MoOCl₄ precursor or gas species adsorbed on hydroxylated anatase TiO₂(001), terminal OH site density 4.7/nm² (undissociated, 0.78 molecules/nm²) was studied in ωB97M-V//r²SCAN+rVV10 (remark: not checked against measurements; the real surface's reconstruction is left out), where its binding energy to the surface (negative if bound) equals -1.21 eV.
Within r²SCAN on HSE06 geometries, Na replacing Ga in β-gallium oxide (charge -1, spin 1/2, on the Ga site with 6 O at a mean 2.00 Å, about C1 symmetry, nucleus: Ga with 6 O at 1.94 to 2.05 Å, 2.05 Å from the atom with the most spin) (remark: the isotropic part lacks core polarization; in a test radical the isotropic part was over 25% off the all-electron value) is found to have an isotropic hf interaction constant a of ⁶⁹Ga of -44.4 MHz and a Ga-69 dipolar hyperfine constant A_dip (A∥ = A_iso + 2A_dip) of -0.56 MHz.
the decomposition of an adsorbed C6 chain to adsorbed CCCCC and a carbon adatom on the (211) surface of rhodium (chain-C6: a chain of bare carbon atoms) was studied in rev-vdW-DF2, where its C–C separation in the transition state of the bond undergoing scission equals 2.10 angstrom, its magnitude of the imaginary vibrational wavenumber at the saddle point, slab kept rigid equals 461 cm⁻¹, its net Bader charge of the adsorbate at the transition state equals -1.44 e and its ZPE correction to the forward barrier equals -0.05 eV.
perovskite (SrTiO₃)_8 containing 1 substitutional C at Ti positions (stress-free, space group P1, pseudocubic axes a ≤ b ≤ c) was studied in LDA (remark: not checked against measurements), where its unit-cell edge length a equals 3.855 angstrom, its cell length b equals 3.865 angstrom, its c-axis length equals 3.867 angstrom, its V_cell/Z equals 57.61 Å3, its average bond angle at the anions bridging octahedra equals 166.7 ° and its max(abs(α − 90°), abs(β − 90°), abs(γ − 90°)) equals 0.8 °.
Within PBEsol, Hf₀.₅Zr₀.₅O₂ (monoclinic, P21/c) (epitaxially strained to the (111) plane of the polar phase at 0% biaxial strain, in its own lowest-energy orientation, single Hf₁₆Zr₁₆O₆₄ SQS) (remark: not checked against measurements; the monoclinic phase is strongly distorted) is found to have a mean static dielectric constant at fixed strain of 25.2, a static permittivity normal to the film at fixed strain, with its long axis at about 55° to the film's normal, its twofold axis at about 55° to the film's normal and the normal within its acute angle of 22.1, a mean optical dielectric constant of 5.11, a lowest principal clamped static permittivity ε^S of 16.8, an intermediate principal low-frequency dielectric constant at constant strain, ionic plus electronic of 24.0 and a largest principal static relative permittivity ε^S of 34.9.
Within LAK on r²SCAN geometries, an O atom (bonded to 2 In, 1 Ga and 1 Zn; 3.86 Å from the defect) at an O vacancy holding one H (charge -1; as H on metal; the missing O was bonded to 3 In and 1 Ga; nearest metals Ga at 1.6 Å, In at 2.2 Å, In at 2.4 Å, In at 2.5 Å and Ga at 3.4 Å) in amorphous In-Ga-Zn-O (In:Ga:Zn = 2:1:2) (remark: such values missed their lab check; a learned potential made the glass; it may ionize in a larger cell; metals trap two of the electrons, and in HSE06 such forms are almost never as stable as charge +1; includes a lasting rearrangement of the glass) is found to have a NQCC C_Q for ¹⁷O of 0.89 MHz.
H at the asymmetric 61.9° grain boundary (1 -5 5)/(-7 -1 1) (Σ17) in fluorite CoSi2 (lowest arrangement found, 3.96 solute atoms per nm²) was studied in PBEsol + Landauer transport (remark: the same calculation in r2SCAN missed its lab check on pure metals' clean boundaries; may depend on the cell's size; may not be converged), where its impurity-induced excess boundary resistance (resistance × area) equals -0.25 fΩ m², its AR equals 2.61 fΩ m², its R̄ (incident from (1 5̄ 5) grain) equals 67.8 %, its R̄ (incident from (7̄ 1̄ 1) grain) equals 67.6 % and its ballistic Landauer conductance per unit area equals 0.2596 ×10¹⁵ S/m².
Re on Al's site at the coherent twin boundary on (111) in aluminum [Fm3̄m, no. 225] was studied in r²SCAN (VASP) (remark: this method missed its lab check; the reference site may not be converged), where its Δγ per 1% of sites (dilute random solution estimate) equals 10.5 mJ/m².
An O atom (in OH; bonded to H, and to Si of the surface; one of 2 alike) of reacted H2O2 (split into 2 × OH (on Si)) on p(2×2) asymmetric-dimer reconstruction of clean Si(100) (areal coverage of 0.85 per square nanometer) was studied in r²SCAN+rVV10 (remark: other products may be lower), where its oxygen–hydrogen bond length equals 0.96 angstrom, its distance from adsorbate O to the bonded surface Si atom equals 1.65 angstrom and its Δz above the uppermost heavy atom of the adsorbate-free surface equals 1.3 angstrom.
Within ωB97X-D3(BJ), gaseous Sn(O)Me (name: methyloxotin) is found to have an interatomic distance d(Sn-O) of 1.933 angstrom, an interatomic distance d(Sn-C) of 2.180 angstrom and a C-Sn-O bond angle of 95 °.
gaseous LaBr3⁻ (doublet, anion of: lanthanum tribromide) was studied in ωB97X-D3(BJ), where its La(center)–Br(ligand) distance equals 2.817 angstrom, its smallest Br–La–Br bond angle equals 119 ° and its widest Br–La–Br angle equals 120 °.
The reaction Mo(cht)(CO)3 → Mo(cht)(CO)2* + CO* (Mo(cht)(CO)3 = tricarbonyl(cycloheptatriene)molybdenum) on bare W(110) (1.13 nm² cell, gas at 10 Pa) was studied in transition-state theory on rev-vdW-DF2//r²SCAN+rVV10 (remark: this method missed its lab check on sticking probabilities; the adsorbed molecule has a nearly broken bond; the product can fall back, so it assumes a further step that takes 1 s; with estimated vibrations), where its common logarithm of the net per-site reaction rate in s⁻¹ at 150 °C, competition from other reactions ignored equals 3.1, its common logarithm of the net per-site reaction rate in s⁻¹ at 250 °C, competition from other reactions ignored equals 2.4, its common logarithm of the net per-site reaction rate in s⁻¹ at 350 °C, competition from other reactions ignored equals 1.9 and its common logarithm of the net per-site reaction rate in s⁻¹ at 450 °C, competition from other reactions ignored equals 1.5.
An O atom (bonded to C and Hf; one of 4 alike) of intact adsorbed Hf(OiPr)4 on low-cristobalite SiO₂ (101) facet terminated by single silanols at 4.9/nm² (areal coverage of 0.61 per square nanometer) was studied in r²SCAN ΔSCF on r²SCAN+rVV10 geometries (remark: not checked against measurements; at best metastable, as a reacted form is lower), where its core-level O 1s binding-energy shift (relative to O bonded to C and Hf in gaseous Hf(OiPr)4) equals -0.21 eV, its initial-state part of the O 1s shift (relative to O bonded to C and Hf in gaseous Hf(OiPr)4) equals 0.35 eV and its final-state (screening) part of the O 1s shift (relative to O bonded to C and Hf in gaseous Hf(OiPr)4) equals -0.56 eV.
the appearance of Cl⁺ from gaseous AsCl₂(SH) under electron impact (co-products: AsCl(SH) + 2 e⁻) was studied in PBE0-D3(BJ)//ωB97X-D3(BJ) (remark: not checked against measurements), where its reaction threshold energy from thermochemistry at 0 K equals 16.11 eV.
Within r²SCAN ΔSCF, an O atom (neighbours Zn at 1.93 Å (which has 4 O), Zn at 1.97 Å (4 O), In at 2.08 Å (5 O)) in a-InZnO (In:Zn = 1:5) (pristine structure from quench run 1) (remark: not checked against measurements; a learned potential made the glass) is found to have a core-electron binding energy shift ΔCEBE of O 1s from the O mean in the defect-free film of -0.32 eV.
(N_O + H) near the a-SiO₂/a-InGaZnO₄ interface (model 2) (1.5 Å into the a-InGaZnO₄ from interface 1) was studied in HISS (remark: one site in one model; a metastable level in HSE06; the passivant doesn't stay bonded at the defect; includes a wider rearrangement of the stack; an unsure charge correction; its depth differs with its charge; the same calculation in HSE06 missed its lab check), where its thermodynamic transition level ε(+2/+1) relative to the valence band maximum of amorphous InGaZnO₄ equals 2.44 eV.